## the gas-phase ion-pair formation e⁻ + GaMe2(OiPr) → GaMe2⁺ + OiPr⁻ + e⁻
r2SCAN-D4//ωB97X-D3(BJ) results
remark: not checked against measurements
thermochemical onset at 0 K: 8.27 eV